BaO6Br2 (C2/c), (110) surface, 12.3 Å film
functional: HSEsol
calculated smallest direct gap: 5.818 eV

O4 Sn1 Zr1 (I$\bar{4}$m2), (100) surface, 4.0 Å thick film
functional: r2SCAN+D3(BJ)-ATM
electron affinity: 4.60 eV

Sr2LaAl2Ge4 (C2/m)
functional: DFT-PBEsol
density of states within about 0.4 eV of the Fermi level: 0.386 states/eV per atom
energy of mixing from Sr3Al2Ge4 and La3Al2Ge4 in the C2/m structure: 33.37 meV/atom

As1 Cu1 Ge1 Zr1 (P4/nmm), (100) surface, 7.4 Å thick film
functional: DFT-HSE06
calculated band gap: 0.00 eV

Co4 P4 Se3 Te1 (Pc)
functional: DFT-HSE06
mean distance from Se to its 4 nearest neighbours: 2.405 Å
mean distance from Te to its 4 nearest neighbours: 2.451 Å

PdIn4 (P4/nbm)
functional: DFT-PBEsol
energy of formation: -0.22 eV/atom

Pd6 Sb2 Si1 (P$\bar{6}$2m), (10$\bar{1}$0) surface, 12.1 Å thick film
functional: DFT-PBEsol
density of states within about 0.2 eV of the Fermi level: 0.220 states/eV per atom

La2Mn3ZnGe4 (P-4m2), neutral La vacancy, 30-atom cell
functional: DFT-PBEsol
mean outward shift of the defect site's first shell of neighbours: -0.016 Å
largest shift of a host atom: 0.045 Å

Cd1 Pb2 Sn1 Te4 (P2/m)
functional: DFT-PBEsol
mean distance from Pb to its 6 nearest neighbours: 3.205 Å
mean distance from Sn to its 6 nearest neighbours: 3.105 Å

CaSnO3 (Pnma), Ta substituting for Sn, 1 in 8
functional: DFT-r2SCAN
substitution energy: -3.16 eV

Co2Ge3, (010) film, about 10 Å thick, with Al for the outermost Ge
functional: DFT-r2SCAN
work function: 4.55 eV

Ag1 Cu1 Ni1 Sn1 (R$\bar{3}$m), (10$\bar{1}$0) surface, 3.8 Å thick film
functional: DFT-HSE06
remark: doubtful: it includes the strain energy of another functional's geometry
surface energy: 1.11 J/m2

Al1 Mn1 Pt2 (P4/mmm), (110) surface, 4.0 Å thick film
functional: DFT-PBEsol
remark: not the ground state
work function: 4.83 eV

Ag1 Cu6 In1 (P$\bar{6}$m2), neutral interstitial C atom, 24-site supercell
functional: MS-PBEl
density of states within about 0.4 eV of the Fermi level: 0.275 states/eV per atom

Ca1 Co1 Ni1 Si2 (I$\bar{4}$m2), (100) surface, 7.7 Å thick film
functional: DFT-PBEsol
density of states within about 0.2 eV of the Fermi level: 0.763 states/eV per atom

Te8 Ti5 (C2/m), neutral Ti vacancy (8-fold site), Te-rich limit, 26-atom supercell
functional: r2SCAN+SOC
remark: doubtful: it includes the strain energy of another functional's geometry
defect formation energy: -1.00 eV

La3 Si4 Sr3 (C2), neutral Si vacancy (site 2 of 3), 30 atoms per supercell, pure elements as reference
functional: MACE-MPA-0 (machine-learned potential)
defect formation energy: 1.97 eV

ordered Hg$_{0.5}$Zn$_{0.5}$O (R$\bar{3}$m), (11$\bar{2}$0) surface, 8.0 Å thick film
functional: DFT-r2SCAN
mean distance to the nearest neighbour: 1.975 Å
distance between the film's outermost nuclei: 6.627 Å
shortest distance between two atoms: 1.932 Å

Hf2 N2 Se1 (Immm), (100) surface, 7.1 Å thick film
functional: DFT-PBEsol
calculated band gap: 1.49 eV

Ru3PtGeSi3 (P4mm)
functional: DFT-PBEsol
volume: 13.1 Å³/atom

K1 Li1 Na1 Ni1 O2 (I$\bar{4}$m2)
functional: DFT-r2SCAN
volume: 14.6 Å³/atom

YGaF6 (Fm-3m)
functional: DFT-PBEsol
Poisson's ratio (Hill average): 0.318
longitudinal speed of sound in a polycrystal: 6.576 km/s
transverse speed of sound in a polycrystal: 3.399 km/s
elastic Debye temperature: 443.7 K

YRhGe (Pnma), (110) surface, 5.4 Å film
functional: r2SCAN+SOC
density of states within about 0.2 eV of the Fermi level: 0.581 states/eV per atom

Hf2 Se10 Sn2 Zr1 (P$\bar{1}$), Br incorporated on the Se sublattice (next to 1 Hf and 2 Sn), substituted fraction x = 1/20
functional: rev-vdW-DF2
remark: doubtful: it includes the strain energy of another functional's geometry
substitution energy: -1.22 eV